DFT results

r²SCAN+rVV10, harmonic predicts that rock-salt PbSe (Fm-3m) (element: Pb) has a one-dimensional root-mean-square displacement of lead at 298 K from r2SCAN of 0.127 Å.